First-principles data

Compound, Space group, System, Method, Remark, Result
YFe2O6, P-31m, -, SevenNet-l3i5 (machine-learned potential), -, volume per atom 11.6 A^3/atom
TiTaNbMo6, "Fmm2, #42", "(100) surface, 9.1 Å thick film", HSE, -, E_vac − EF 4.66 eV
ScCuSnS3, "P2_1/m, #11", "neutral Sn self-interstitial (Sn_i), supercell of 36 atoms", r²SCAN, -, largest displacement magnitude among host-lattice atoms 4.318 Å
WMoS3Se, P2/m, -, rVV10, -, computed smallest direct gap 1.289 eV
NbRu3Co2Al4, "P4mm, #99", "neutral Ru monovacancy (V_Ru) (next to 8 Al, 2 Co and 4 Ru), supercell of 40 atoms", rMS-RPBEl, -, electronic DOS in a window of about ±0.4 eV centered on the Fermi energy 0.531 states/eV per atom
SrNi2TeO6, "R3, #146", "neutral Cu at an interstitial site (Cu_i), supercell of 40 atoms", PBEsol+U, -, net spin magnetization integrated over the cell 1.001 μB; maximum local spin moment 1.751 μB
Hf2Nb2CN2, "Imm2, #44", "(100) surface, 11.0 Å thick film", r2SCAN+SOC, -, electronic DOS in a window of about ±0.2 eV centered on the Fermi energy 0.416 states/eV per atom
Ge2SeTe, -, "two-dimensional structure, +0.75% in-plane biaxial strain", r²SCAN, doubtful, CBM depth below vacuum 3.57 eV
LaSc3Zn4, P4/mmm, "Hf substituting for Sc (site 2 of 3), 1 in 12", r2SCAN+D3(BJ), -, electronic DOS in a window of about ±0.4 eV centered on the Fermi energy 0.825 states/eV per atom
BaEr2NiO5, "Immm, #71", "(100) surface, 5.5 Å thick film", rigid-ion Morse (force field), -, specific surface energy 1.52 J/m²
MnFeSi2, "P2_1, #4", -, r²SCAN, -, electronic DOS in a window of about ±0.2 eV centered on the Fermi energy 0.482 states/eV per atom; DOS spin polarization near EF -73.40 %; maximum local spin moment 1.968 μB
MnSn, P6/mmm, "(10-11) surface, 4.2 Å film", PBEsol+SOC, -, maximum local spin moment 3.629 μB; maximum absolute local orbital moment 0.023 μB
Ti4CuZn, "P4/mmm, #123", "(110) surface, 4.1 Å thick film", GGA-PBEsol, -, electronic DOS in a window of about ±0.2 eV centered on the Fermi energy 1.529 states/eV per atom
Ag3Cu, "P-6m2, #187", -, GGA-PBEsol, -, Debye characteristic temperature from elastic data 257.1 K
BaWO4, "C2/c, #15", "Pd at the W position (Pd_W), 1 out of 4", r2SCAN+SOC, -, substitution energy E_sub 12.08 eV
Ta3W2Mo3, "Immm, #71", "(100) surface, 4.8 Å thick film", HSE, -, computed VBM–CBM gap 0.00 eV